Calculated properties

formula  symmetry  system  functional  remark  result
Ti3Mo3Au2  R32, no. 155  -  HISS  -  DOS within ~0.2 eV of E_F 0.657 states/eV per atom
Zr3Rh2AuAl3  P-62m, no. 189  -  r²SCAN  doubtful: the average over energy may be far from the value at the Fermi level itself, and can even change the other way  DOS within ~0.2 eV of E_F 0.330 states/eV per atom
CaHfSb2  R3m  -  HSE06  -  DOS within ~0.2 eV of E_F 0.192 states/eV per atom; average Fermi velocity 5.552 10⁵ m/s
BaRh3Ge2  P6/mmm, no. 191  -  r²SCAN  doubtful: the k-mesh, or the interpolation on it, may be too coarse  DOS within ~0.2 eV of E_F 0.262 states/eV per atom
BaPt3Ag2  P6/mmm, no. 191  in the unit cell of BaPt3Cu2  rSCAN  -  DOS within ~0.2 eV of E_F 0.444 states/eV per atom
AgCu2Al  P4/mmm, no. 123  -  GGA-PBEsol  -  DOS within ~0.2 eV of E_F 0.284 states/eV per atom; average Fermi velocity 10.67 10⁵ m/s; isotropic shear modulus μ (Hill approximation) 41.14 GPa; modulus of elasticity (Hill average) 112.4 GPa; elastic stiffness constant C11 184.4 GPa; elastic stiffness constant C12 95.32 GPa
ZrTa3C4  I4/mmm, no. 139  -  HSE06  -  DOS within ~0.2 eV of E_F 0.255 states/eV per atom
molybdenum mononitride  P6_3/mmc, no. 194  ε = +1% along [0001], all other strain components zero  HSE12s  -  DOS within ~0.2 eV of E_F 0.271 states/eV per atom; strain energy E_s 2.513 meV per atom; axial stress under uniaxial loading (tensile positive) 8.459 GPa
Pd5Hg  Cmmm, no. 65  -  r²SCAN  -  DOS within ~0.2 eV of E_F 1.143 states/eV per atom
WMoRu5Cu  Amm2  -  HISS+SOC  -  DOS within ~0.2 eV of E_F 0.477 states/eV per atom
rutile VO2  P42/mnm  -1% uniaxial strain along [110]  LDA  -  DOS within ~0.2 eV of E_F 0.615 states/eV per atom; spin polarisation of the electronic states near the Fermi level 61.98 %; maximum atom-resolved spin moment 0.762 Bohr magnetons
TiNiCuAl  P-6m2, no. 187  -  HSE06  -  DOS within ~0.2 eV of E_F 0.497 states/eV per atom
Hf2Ti2CN3  Cmmm  -  GAM  -  DOS within ~0.2 eV of E_F 0.360 states/eV per atom
CaPtZnAl2  I4mm, no. 107  -  vdW-DF-C09  -  DOS within ~0.2 eV of E_F 0.482 states/eV per atom
CuAl2-type In2Cu  -  under +3% shear between [001] and [100]  HISS  -  DOS within ~0.2 eV of E_F 0.257 states/eV per atom; strain energy E_s 2.335 meV per atom; shearing stress 0.907 GPa
Lu3Zn2Ga  P4/mmm  -  GGA-PBEsol  -  DOS within ~0.2 eV of E_F 0.741 states/eV per atom; isotropic shear modulus μ (Hill approximation) 40.55 GPa; modulus of elasticity (Hill average) 103.3 GPa; elastic stiffness constant C11 104.3 GPa; elastic stiffness constant C12 58.40 GPa; elastic stiffness constant C13 64.04 GPa
TaNiSi  F-43m, no. 216  biaxially strained by -1% in the (001) plane  TM  -  DOS within ~0.2 eV of E_F 0.695 states/eV per atom; average Fermi velocity 3.965 10⁵ m/s; strain energy E_s 3.184 meV per atom; mean in-plane stress σ_∥ (positive = tensile) -3.224 GPa
W3Ge5As  C2  -  LDA  -  DOS within ~0.2 eV of E_F 0.327 states/eV per atom
Sc3CoAl3Ga2  P-62m  -  GGA-PBEsol  -  DOS within ~0.2 eV of E_F 0.416 states/eV per atom; isotropic shear modulus μ (Hill approximation) 75.60 GPa; modulus of elasticity (Hill average) 182.7 GPa; elastic stiffness constant C11 191.1 GPa; elastic stiffness constant C12 50.41 GPa; elastic stiffness constant C13 70.40 GPa
CaPd2P2  P4/mmm, no. 123  -  LDA  -  DOS within ~0.2 eV of E_F 0.343 states/eV per atom
InAl3N3As  Pm  at 4 GPa  r²SCAN  -  DOS within ~0.2 eV of E_F 0.044 states/eV per atom
Co2TaAl3  Cmmm, no. 65  -  WC  -  DOS within ~0.2 eV of E_F 0.691 states/eV per atom
CaYCo2Ge2  P-3m1, no. 164  -  HSEsol  -  DOS within ~0.2 eV of E_F 0.648 states/eV per atom; isotropic shear modulus μ (Hill approximation) 41.88 GPa; modulus of elasticity (Hill average) 109.1 GPa; elastic stiffness constant C11 177.3 GPa; elastic stiffness constant C12 82.25 GPa; elastic stiffness constant C13 68.79 GPa
Sr2Au  I4/mcm, no. 140  -  SCAN  -  DOS within ~0.2 eV of E_F 0.801 states/eV per atom